DFT results

amorphous In-Ga-Zn oxide (In:Ga:Zn = 2:3:1), O atom (bonded to 1 In and 2 Ga; 3.84 Å from the defect) at interstitial H (charge -1; as a hydroxyl; nearest metals Zn at 2.2 Å, In at 2.4 Å, In at 2.6 Å, In at 2.8 Å and Ga at 3.3 Å) | HSE06 on r²SCAN geometries (remark: such values missed their lab check; a learned potential made the glass; metals trap two of the electrons, and in HSE06 such forms are almost never as stable as charge +1) | quadrupole coupling C_Q of ¹⁷O: 5.62 MHz
amorphous In-Ga oxide (In:Ga = 1:1), O atom (bonded to 2 In and 1 Ga; 3.59 Å from the defect) at an O vacancy (charge +2; the missing O was bonded to 1 In and 2 Ga; nearest metals Ga at 1.9 Å, Ga at 2.1 Å, In at 2.4 Å, In at 3.4 Å and In at 3.6 Å) | r²SCAN (remark: such values missed their lab check; a learned potential made the glass) | quadrupole coupling C_Q of ¹⁷O: 5.11 MHz | field-gradient asymmetry η: 0.54
amorphous In-Zn oxide (In:Zn = 1:3), O atom (bonded to 1 In and 2 Zn at 1.91 to 2.05 Å), defect-free, quenched sample 6 | r²SCAN with semicore states (remark: such values missed their lab check; a learned potential made the glass) | quadrupole coupling C_Q of ¹⁷O: 4.06 MHz
In-Ga-O in the amorphous phase (In:Ga at. ratio 1:5), O atom (bonded to 3 Ga; 3.14 Å from the defect) at interstitial H (charge -1; as a hydroxyl; nearest metals Ga at 2.4 Å, Ga at 2.7 Å, In at 2.7 Å, Ga at 2.8 Å and In at 3.2 Å) | r²SCAN (remark: such values missed their lab check; a learned potential made the glass; it may ionize in a larger cell; metals trap two of the electrons, and in HSE06 such forms are almost never as stable as charge +1) | quadrupole coupling C_Q of ¹⁷O: 4.28 MHz | field-gradient asymmetry η: 0.35
amorphous indium gallium zinc oxide with an atomic ratio of In:Ga:Zn = 1:1:2, O atom (bonded to 2 Ga and 1 Zn; to 1 Ga and 2 Zn without the defect; 3.13 Å from the defect) at interstitial H (charge -1; as H on metal; nearest metals Ga at 1.6 Å, In at 2.2 Å, Zn at 2.6 Å, Zn at 2.7 Å and Ga at 3.6 Å) | r²SCAN (remark: such values missed their lab check; a learned potential made the glass; usually not the lowest form at this charge; includes a lasting rearrangement of the glass) | quadrupole coupling C_Q of ¹⁷O: 5.56 MHz | field-gradient asymmetry η: 0.52
amorphous Ga-Zn oxide (Ga:Zn = 1:5), O atom (bonded to 3 Zn; to 4 Zn without the defect; 3.74 Å from the defect) at interstitial H (charge -1; as a hydroxyl; nearest metals Zn at 2.3 Å, Zn at 2.3 Å, Ga at 2.4 Å, Zn at 2.4 Å and Zn at 2.6 Å) | HSE06 on r²SCAN geometries (remark: such values missed their lab check; a learned potential made the glass; it may ionize in a larger cell; metals trap two of the electrons, and in HSE06 such forms are almost never as stable as charge +1) | quadrupole coupling C_Q of ¹⁷O: 2.06 MHz
amorphous In-Zn oxide (In:Zn = 1:5), O atom (of a hydroxyl; neighbours Zn at 1.97 Å (which has 4 O), Zn at 2.09 Å (4 O), Zn at 2.22 Å (5 O); H at 0.993 Å; 0.99 Å from the defect) at interstitial H (charge +1; as a hydroxyl; nearest metals Zn at 2.3 Å, Zn at 2.4 Å, Zn at 2.5 Å, Zn at 2.5 Å and Zn at 2.8 Å) | LAK on r²SCAN geometries (remark: such values missed their lab check; a learned potential made the glass) | quadrupole coupling C_Q of ¹⁷O: -4.15 MHz | field-gradient asymmetry η: 0.44
amorphous In-Ga-Zn oxide (In:Ga:Zn = 2:1:2), O atom (bonded to 1 In and 2 Ga; 3.09 Å from the defect) at an O vacancy (charge +2; the missing O was bonded to 2 In, 1 Ga and 1 Zn; nearest metals Zn at 2.0 Å, Ga at 2.5 Å, In at 2.6 Å, In at 2.7 Å and Ga at 2.8 Å) | HSE06 on r²SCAN geometries (remark: such values missed their lab check; a learned potential made the glass) | quadrupole coupling C_Q of ¹⁷O: 6.36 MHz